{"compound": "tetragonal Mg4IrCu", "space_group": "I422", "system": "at 7.5 GPa", "method": "r2SCAN", "lowest optical phonon at the zone centre (negative if imaginary) [cm⁻¹]": 117.4}
{"compound": "V3Pd2", "space_group": "I4/mmm", "method": "r2SCAN", "resistivity times mean free path, ρλ (along c) [10⁻¹⁶ Ω m²]": 20.38}
{"compound": "cubic HfIrSn", "space_group": "F-43m", "method": "HSE06", "remark": "without LO-TO splitting", "highest zone-center phonon frequency [cm-1]": 157}
{"compound": "monoclinic MgCd2AsClI2", "space_group": "Pm", "method": "MACE-MPA-0 (machine-learned potential)", "volume [Å³/atom]": 36.3}
{"compound": "tetragonal AuCuAl2Te4", "space_group": "I-42m", "method": "r2SCAN", "volume [Å³/atom]": 28.7}
{"compound": "orthorhombic PtNiGeSi", "space_group": "Pmm2", "method": "r2SCAN", "lowest optical phonon at the zone centre (negative if imaginary) [cm⁻¹]": 120.9}
{"compound": "tetragonal Ge4S2SeTe", "space_group": "P4mm", "method": "LDA", "formation energy [eV/atom]": -0.20}
{"compound": "monoclinic tungsten diarsenide", "space_group": "C2/m", "system": "-0.5% biaxial strain in the (001) plane", "method": "optB86b-vdW", "theoretical band gap [eV]": 0.00}
{"compound": "rhombohedral CaPdAgZn", "space_group": "R3m", "method": "WC", "formation energy [eV/atom]": -0.41}
{"compound": "orthorhombic InAl3Sb4", "space_group": "Pmm2", "system": "-1.6% uniaxial strain along [100]", "method": "PBEsol+D3", "volume [Å³/atom]": 30.0}
{"compound": "orthorhombic MgCd2Zn2S5", "space_group": "Imm2", "system": "-0.5% biaxial strain in the (001) plane", "method": "PET-OMat-S (machine-learned potential)", "volume [Å³/atom]": 23.0}
{"compound": "triclinic YZr4O9", "space_group": "P1", "system": "at 2.5 GPa", "method": "HSE06", "volume [Å³/atom]": 12.0}
{"compound": "Cu3GaS4", "space_group": "I-42m", "method": "LDA", "formation energy [eV/atom]": -0.52}
{"compound": "trigonal BaLaIr", "space_group": "P3m1", "method": "PBEsol", "elastic Debye temperature [K]": 114.4}
{"compound": "hexagonal W6Ge2P", "space_group": "P-62m", "method": "HSE06", "remark": "doubtful: it includes the strain energy of another functional's geometry", "formation energy [eV/atom]": 0.16}
{"compound": "monoclinic Mg2HfO4", "space_group": "C2/m", "method": "PBEsol", "static dielectric constant": 13.9}